Computed values

Formula  System  Functional  Remark  ¹¹⁵In quadrupolar coupling constant C_Q [MHz]  Electric field gradient asymmetry parameter
amorphous InGaZnO4 of low density (4.75 g/cm³)  In atom (neighbours O at 2.05, 2.06, 2.10 and 2.11 Å; nearest metal Zn at 3.07 Å; 2.53 Å from the defect) at an O vacancy (charge +2; the missing O was bonded to 1 In, 1 Ga and 1 Zn; nearest metals Ga at 2.1 Å, In at 2.5 Å, Zn at 2.5 Å, In at 3.3 Å and Ga at 3.4 Å)  HSE06 on r2SCAN geometries  such values missed their lab check, which had only other elements; a learned potential made the glass; the sign means little, as η is near 1  -397  0.98